Calculated properties

Crystal	Symmetry	Functional	Remark	net magnetic moment μ [μB per atom]
Sn2As2Te5	P-3m1	vdW-DF-cx	-	0.00
Pd5SnTe2	I4/mmm	DFT (r2SCAN)	-	0.00
Li2In2SiS6	Cc	r²SCAN+rVV10	-	0.00
Ta₃Al₂Si₄	C2, no. 5	DFT (r2SCAN)	-	0.00
HoZr₂Pb	Cmcm, no. 63	DFT (r2SCAN)	4f moments left out	0.00
Ni4Al3Si	Im-3m	DFT (r2SCAN)	-	0.00
RhB₁₂S₁₁O₅₄	P1, no. 1	r²SCAN+rVV10	the magnetic order is undecided	0.01
Sr8Al11SbO24Se2	P-4	hybrid DFT (HSE06)	-	0.00